1. TcK2FCl5 in I4mm: PBEsol lowest zone-center optical phonon frequency (negative if imaginary) -34.86 cm-1